{"formula": "4H-silicon carbide", "sg": "#186", "case": "Fe replacing Si (FeSi), 4H polytype, charge 0, spin 2, on the hexagonal site of Si, about Cs symmetry, nucleus: C with 3 Si at 1.85 to 1.86 Å and 1 Fe at 1.98 Å, 1.98 Å from the atom with the most spin", "xc": "PBEsol on HSE06 geometries", "¹³C isotropic hyperfine parameter a_iso [MHz]": 4.30, "dipolar ¹³C hyperfine coupling constant T (A∥ = a_iso + 2T) [MHz]": 3.85, "net spin within the atom's Voronoi cell [electrons]": 0.184}